Simulation summary

r2SCAN+rVV10 with HSE06 band edges predicts that rhombohedral IrF₃ (011̄2) with a cubic Cu (110) overlayer, fit 3 (remark: this method failed a lab check: a barrier's change between two metals on one substrate) has an n-SBH of 2.34 eV and a p-SBH of 0.890 eV.
r2SCAN+rVV10 with HSE06 band edges predicts that tetragonal PbTiO₃ (100) grown on tetragonal BaTiO₃ (110), fit 4 has a VBO (PbTiO₃ − BaTiO₃) of 1.02 eV and a CBO (PbTiO₃ − BaTiO₃) of 0.592 eV.